Computed values

r²SCAN-D4//ωB97X-D3(BJ) run on exchange reaction HfCl4(g) + Al(C2H5)3(g) → Hf(C2H5)Cl3(g) + Al(C2H5)2Cl(g) (remark: not checked against measurements; a lower saddle may exist) finished: relative enthalpy ΔH of the singlet TS in step 2 of 2 at 298 K (separated reactants as zero) = -13.1 kJ/mol
PW6B95-D3(BJ)//ωB97X-D3(BJ) run on gas-phase silylation Pt(CH3)2(cod) + SiH4 → Pt(SiH3)(CH3)(cod) + CH4, cod: 1,5-cyclooctadiene (remark: not checked against measurements) finished: relative enthalpy ΔH of the singlet TS in step 1 of 2 at 298 K (separated reactants as zero) = 60.0 kJ/mol
ωB97M-V//ωB97X-D3(BJ) run on gas-phase reaction Hf(CH3O)3Cp + HOSiH2OSiH2OH → Hf(OSiH2OSiH2OH)(CH3O)3 + CpH, path: direct proton transfer from the second OH; second reactant: a molecular model of a pair of neighbouring silanols; surface modeled: silica (remark: not checked against measurements) finished: relative enthalpy ΔH of the singlet TS in step 1 of 2 at 298 K (separated reactants as zero) = -9.7 kJ/mol